Calculated properties

compound	space group	case	theory	result
K3Ta2PbO9	P-3m1, no. 164	substitutional rubidium impurity at the potassium site (site 1 of 2), 1 in every 6 substituted	r2SCAN	substitutional energy 0.37 eV
Ir8Pd	I4/mmm, no. 139	(110) face, slab thickness = 11.5 Å	r2SCAN	surface energy γ 3.20 J/m2
Ag2Cu	C2/m, no. 12	substitutional cadmium impurity at the silver site (site 3 of 3), 1 in every 24 substituted	PBEsol	substitutional energy -0.31 eV
HfTiGe	I4/mmm, no. 139	(001) face, slab thickness = 7.4 Å	WC	workfunction 2.98 eV